DFT results

With PET-OMat-S (machine-learned potential), we obtain for the Pb_Zr defect in Zr2GaN (P63/mmc) (1 out of 16) a ΔE_sub of 3.65 eV.
With HSE06, we obtain for the Ru_Fe defect in Ni3Fe (P63/mmc) (1 out of 6) (remark: doubtful: it includes the strain energy of another functional's geometry) a ΔE_sub of 0.61 eV.
With r2SCAN, we obtain for Hf substituting for W in TiWCo3Al3 (P-4m2) (1 in 4) a ΔE_sub of -0.59 eV.
Calculations on Ba substituting for Sr (9-fold site) in Sr5Ag2In (Fmmm) (1 in 20) with HSE06 yield a ΔE_sub of 0.08 eV.
With HSE06, we obtain for the Pd_Pt defect in NaPt3O4 (Pm-3n) (1 out of 12) (remark: doubtful: it includes the strain energy of another functional's geometry) a ΔE_sub of 0.09 eV.
Calculations on Mg substituting for Al (site 4 of 6) in Al3AsSb2 (Pm) (1 in 12) with LDA (remark: doubtful: it includes the strain energy of another functional's geometry) yield a ΔE_sub of 0.30 eV.
Calculations on H substituting for O (site 1 of 6) in TaNbO5 (C2) (1 in 20) with SevenNet-0+D3(BJ) (machine-learned potential) yield a ΔE_sub of 4.13 eV.
With PET-OMat-S (machine-learned potential), we obtain for C substituting for Ge in hexagonal GeSb4Te7 (P-3m1) (1 in 4) (remark: doubtful: it includes the strain energy of another functional's geometry) a ΔE_sub of 4.18 eV.
With rev-vdW-DF2, we obtain for Ni substituting for Cu in CoCuAl2 (Fm-3m) (1 in 8) (remark: doubtful: it includes the strain energy of another functional's geometry) a ΔE_sub of -1.00 eV.
With r2SCAN+D3(BJ), we obtain for the Zr_Ta defect (4-fold site) in ordered Ta5Ge2.5Si0.5 (F222) (1 out of 20) a ΔE_sub of -0.29 eV.
Calculations on the Y_Mo defect in alpha-molybdenum diboride (1 out of 8) with HSE06 (remark: doubtful: it includes the strain energy of another functional's geometry) yield a ΔE_sub of -1.63 eV.
Calculations on the Bi_Ta defect in L12 TaCo3 (Pm-3m) (1 out of 8) with rev-vdW-DF2 (remark: doubtful: it includes the strain energy of another functional's geometry) yield a ΔE_sub of 3.05 eV.
Calculations on the Bi_Se defect (site 2 of 3) in Cd6S2Se3Te (Cm) (1 out of 9) with PBEsol (remark: doubtful: it includes the strain energy of another functional's geometry) yield a ΔE_sub of 2.52 eV.
With PBEsol, we obtain for the Li_Si defect in CsCl-type cobalt monosilicide (1 out of 16) (remark: doubtful) a ΔE_sub of -1.07 eV.
With r2SCAN+rVV10, we obtain for the Fe_Zn defect (site 2 of 2) in HZn2BO4 (P21) (1 out of 8) (remark: doubtful: it relaxed to a cell whose proportions differ from the given one's by over 8%) a ΔE_sub of 1.05 eV.
With PBEsol, we obtain for the O_N defect (site 2 of 6) in In2AlN3 (P3m1) (1 out of 18) a ΔE_sub of -2.20 eV.